Computed values

According to DFT-PBEsol, tetragonal tantalum arsenide (TaAs) (I41md, No. 109) has an aggregate Young's modulus Y (VRH) of 251.3 GPa, a c11 of 310.3 GPa, a c12 of 166.9 GPa, a c13 of 132.4 GPa and a c33 of 255.1 GPa.
At the DFT-PBEsol level, Cs2PdI6 (Fm-3m) (remark: doubtful: the result may have an error that comes from the set-up or the analysis) shows an aggregate Young's modulus Y (VRH) of 8.55 GPa and an isotropic Poisson ratio (VRH) of 0.361.
In experiments on Pt (Fm-3m), the Young's modulus is 172 GPa (293 K) and the C11 is 347 GPa (cubic, single crystal, 298 K). According to DFT-PBEsol, cubic platinum (Pt) (Fm-3m, No. 225) (remark: doubtful) has an aggregate Young's modulus Y (VRH) of 188.9 GPa and a c11 of 360.0 GPa.
When Fe (Im-3m) is measured, the Young's modulus is 200 GPa (α), the C12 is 146.5 GPa (α, single crystal, 293 K, ultrasonic) and the C44 is 116 GPa (α (ferrite), single crystal). At the DFT-PBE level, bcc Fe (Im-3m) (remark: doubtful) shows an aggregate Young's modulus Y (VRH) of 221.2 GPa, a c12 of 145.5 GPa and a c44 of 99.74 GPa.